BaSbBr(010) in #43, 12.8 Å film
functional: PW91
electron affinity (EA): 3.3 eV

InB₅N₆ in #8
functional: HSE06@PBE
calculated Eg: 2.0 eV